DFT results

Crystal	Symmetry	Functional	Result
tetragonal intermetallic Y₃AuGa₁₂	P4/mmm	DFT-r2SCAN	free-carrier plasma frequency 4.84 eV; √⟨v_F²⟩ 7.26 ×10⁵ m/s; product of resistivity and mean free path 16.3 ×10⁻¹⁶ Ω m²; lowest Drude plasma frequency 3.42 eV; Drude plasma energy (maximum over directions) 5.41 eV; ρλ product along the best axis 13.5 ×10⁻¹⁶ Ω m²
orthorhombic CeIr₃Si₂ (cerium iridium silicide)	Imma	DFT-r2SCAN	free-carrier plasma frequency 2.50 eV; √⟨v_F²⟩ 2.57 ×10⁵ m/s; product of resistivity and mean free path 30.9 ×10⁻¹⁶ Ω m²; lowest Drude plasma frequency 1.88 eV; Drude plasma energy (maximum over directions) 3.40 eV; ρλ product along the best axis 18.8 ×10⁻¹⁶ Ω m²
tetragonal intermetallic Nb₂VCo₉	P4/mmm	DFT-r2SCAN	free-carrier plasma frequency 3.66 eV; √⟨v_F²⟩ 3.23 ×10⁵ m/s; product of resistivity and mean free path 13.8 ×10⁻¹⁶ Ω m²; lowest Drude plasma frequency 2.96 eV; Drude plasma energy (maximum over directions) 3.97 eV; ρλ product along the best axis 11.2 ×10⁻¹⁶ Ω m²
orthorhombic intermetallic MgAuZn₂	Pmmn	DFT-r2SCAN	free-carrier plasma frequency 6.72 eV; √⟨v_F²⟩ 11.6 ×10⁵ m/s; product of resistivity and mean free path 13.2 ×10⁻¹⁶ Ω m²; lowest Drude plasma frequency 5.75 eV; Drude plasma energy (maximum over directions) 7.67 eV; ρλ product along the best axis 10.8 ×10⁻¹⁶ Ω m²
cubic intermetallic Zr₇In	Fm-3m	DFT-r2SCAN	free-carrier plasma frequency 3.74 eV; √⟨v_F²⟩ 3.25 ×10⁵ m/s; product of resistivity and mean free path 12.4 ×10⁻¹⁶ Ω m²
tetragonal intermetallic HfCr₂Al₄	I4/mmm	DFT-r2SCAN	free-carrier plasma frequency 1.11 eV; √⟨v_F²⟩ 2.13 ×10⁵ m/s; product of resistivity and mean free path 89.8 ×10⁻¹⁶ Ω m²; lowest Drude plasma frequency 0.99 eV; Drude plasma energy (maximum over directions) 1.17 eV; ρλ product along the best axis 86.4 ×10⁻¹⁶ Ω m²
monoclinic intermetallic CuAl	Cm	DFT-r2SCAN	free-carrier plasma frequency 5.30 eV; √⟨v_F²⟩ 8.43 ×10⁵ m/s; product of resistivity and mean free path 16.8 ×10⁻¹⁶ Ω m²; lowest Drude plasma frequency 4.83 eV; Drude plasma energy (maximum over directions) 5.67 eV; ρλ product along the best axis 14.3 ×10⁻¹⁶ Ω m²
orthorhombic intermetallic TiNb₄Sn	Cmmm	DFT-r2SCAN	free-carrier plasma frequency 3.23 eV; √⟨v_F²⟩ 3.29 ×10⁵ m/s; product of resistivity and mean free path 16.5 ×10⁻¹⁶ Ω m²; lowest Drude plasma frequency 2.70 eV; Drude plasma energy (maximum over directions) 4.03 eV; ρλ product along the best axis 11.1 ×10⁻¹⁶ Ω m²
orthorhombic intermetallic YCuIn	Pmma	DFT-r2SCAN	free-carrier plasma frequency 3.45 eV; √⟨v_F²⟩ 4.50 ×10⁵ m/s; product of resistivity and mean free path 20.1 ×10⁻¹⁶ Ω m²; lowest Drude plasma frequency 2.02 eV; Drude plasma energy (maximum over directions) 5.13 eV; ρλ product along the best axis 9.59 ×10⁻¹⁶ Ω m²
tetragonal intermetallic Ti₃NbNi₁₂	P4/mmm	DFT-r2SCAN	free-carrier plasma frequency 2.53 eV; √⟨v_F²⟩ 1.98 ×10⁵ m/s; product of resistivity and mean free path 18.4 ×10⁻¹⁶ Ω m²; lowest Drude plasma frequency 1.91 eV; Drude plasma energy (maximum over directions) 2.80 eV; ρλ product along the best axis 14.8 ×10⁻¹⁶ Ω m²
tetragonal La₂Cu₄Ge₃As	P4mm	DFT-r2SCAN	free-carrier plasma frequency 3.11 eV; √⟨v_F²⟩ 6.83 ×10⁵ m/s; product of resistivity and mean free path 37.6 ×10⁻¹⁶ Ω m²; lowest Drude plasma frequency 1.91 eV; Drude plasma energy (maximum over directions) 3.57 eV; ρλ product along the best axis 30.0 ×10⁻¹⁶ Ω m²
tetragonal Y₄ZrP₅ (yttrium zirconium phosphide)	I4/mmm	DFT-r2SCAN	free-carrier plasma frequency 3.23 eV; √⟨v_F²⟩ 6.81 ×10⁵ m/s; product of resistivity and mean free path 32.9 ×10⁻¹⁶ Ω m²; lowest Drude plasma frequency 2.49 eV; Drude plasma energy (maximum over directions) 3.55 eV; ρλ product along the best axis 28.2 ×10⁻¹⁶ Ω m²
rhombohedral intermetallic Mg₂Pt₃Sn₂	R3m	DFT-r2SCAN	free-carrier plasma frequency 5.24 eV; √⟨v_F²⟩ 7.31 ×10⁵ m/s; product of resistivity and mean free path 14.4 ×10⁻¹⁶ Ω m²; lowest Drude plasma frequency 4.69 eV; Drude plasma energy (maximum over directions) 5.50 eV; ρλ product along the best axis 13.7 ×10⁻¹⁶ Ω m²
CrRuRh2	I4/mmm	DFT-r2SCAN	free-carrier plasma frequency 5.38 eV; √⟨v_F²⟩ 4.87 ×10⁵ m/s; product of resistivity and mean free path 8.67 ×10⁻¹⁶ Ω m²; lowest Drude plasma frequency 4.09 eV; Drude plasma energy (maximum over directions) 5.92 eV; ρλ product along the best axis 7.06 ×10⁻¹⁶ Ω m²
NiCu2P	R3m	DFT-r2SCAN	free-carrier plasma frequency 5.25 eV; √⟨v_F²⟩ 5.36 ×10⁵ m/s; product of resistivity and mean free path 10.7 ×10⁻¹⁶ Ω m²; lowest Drude plasma frequency 2.85 eV; Drude plasma energy (maximum over directions) 6.10 eV; ρλ product along the best axis 8.18 ×10⁻¹⁶ Ω m²
tetragonal Rh₂InSi (rhodium indium silicide)	P4/mmm	DFT-r2SCAN	free-carrier plasma frequency 5.27 eV; √⟨v_F²⟩ 7.40 ×10⁵ m/s; product of resistivity and mean free path 15.1 ×10⁻¹⁶ Ω m²; lowest Drude plasma frequency 4.87 eV; Drude plasma energy (maximum over directions) 5.98 eV; ρλ product along the best axis 12.4 ×10⁻¹⁶ Ω m²
hexagonal YCo₆P₄ (yttrium cobalt phosphide)	P-6m2	DFT-r2SCAN	free-carrier plasma frequency 1.32 eV; √⟨v_F²⟩ 1.49 ×10⁵ m/s; product of resistivity and mean free path 50.4 ×10⁻¹⁶ Ω m²; lowest Drude plasma frequency 1.05 eV; Drude plasma energy (maximum over directions) 1.73 eV; ρλ product along the best axis 32.0 ×10⁻¹⁶ Ω m²
trigonal ScCuBeP₂ (scandium copper beryllium phosphide)	P3m1	DFT-r2SCAN	free-carrier plasma frequency 0.88 eV; √⟨v_F²⟩ 2.89 ×10⁵ m/s; product of resistivity and mean free path 191 ×10⁻¹⁶ Ω m²; lowest Drude plasma frequency 0.88 eV; Drude plasma energy (maximum over directions) 0.89 eV; ρλ product along the best axis 185 ×10⁻¹⁶ Ω m²
Cr7C3	Pnma	DFT-r2SCAN	free-carrier plasma frequency 1.24 eV; √⟨v_F²⟩ 0.92 ×10⁵ m/s; product of resistivity and mean free path 31.3 ×10⁻¹⁶ Ω m²; lowest Drude plasma frequency 0.99 eV; Drude plasma energy (maximum over directions) 1.62 eV; ρλ product along the best axis 19.2 ×10⁻¹⁶ Ω m²
LaAgZn3	Cmcm	DFT-r2SCAN	free-carrier plasma frequency 3.95 eV; √⟨v_F²⟩ 3.93 ×10⁵ m/s; product of resistivity and mean free path 14.1 ×10⁻¹⁶ Ω m²; lowest Drude plasma frequency 3.33 eV; Drude plasma energy (maximum over directions) 4.50 eV; ρλ product along the best axis 10.4 ×10⁻¹⁶ Ω m²
hexagonal intermetallic Zr₆CrAl₂	P-62m	DFT-r2SCAN	free-carrier plasma frequency 2.08 eV; √⟨v_F²⟩ 2.01 ×10⁵ m/s; product of resistivity and mean free path 25.4 ×10⁻¹⁶ Ω m²; lowest Drude plasma frequency 1.39 eV; Drude plasma energy (maximum over directions) 3.02 eV; ρλ product along the best axis 13.5 ×10⁻¹⁶ Ω m²
cubic intermetallic Ba₄Au	Pm-3m	DFT-r2SCAN	free-carrier plasma frequency 1.97 eV; √⟨v_F²⟩ 3.87 ×10⁵ m/s; product of resistivity and mean free path 51.4 ×10⁻¹⁶ Ω m²
Y4Ni3Rh	Pmm2	DFT-r2SCAN	free-carrier plasma frequency 3.64 eV; √⟨v_F²⟩ 3.80 ×10⁵ m/s; product of resistivity and mean free path 15.3 ×10⁻¹⁶ Ω m²; lowest Drude plasma frequency 2.38 eV; Drude plasma energy (maximum over directions) 4.19 eV; ρλ product along the best axis 11.8 ×10⁻¹⁶ Ω m²
SrPtSb-type BaPtAs	-	r²SCAN+rVV10	free-carrier plasma frequency 4.46 eV; √⟨v_F²⟩ 5.99 ×10⁵ m/s; product of resistivity and mean free path 16.9 ×10⁻¹⁶ Ω m²; lowest Drude plasma frequency 1.39 eV; Drude plasma energy (maximum over directions) 5.38 eV; ρλ product along the best axis 12.1 ×10⁻¹⁶ Ω m²